r2SCAN+rVV10 predicts that one Ta adatom on the Ru(0001) surface biaxially compressed by 1.5% has a distance to the nearest Ru atom (at its lowest site) of 2.38 Å, a height above the clean surface's outermost atom (at its lowest site) of 1.83 Å, a Bader charge (at its lowest site) of 0.88 e, a magnitude of its Hirshfeld spin moment (at its lowest site) of 0.00 μB and an energy in the hcp hollow less that in the fcc hollow of -0.444 eV.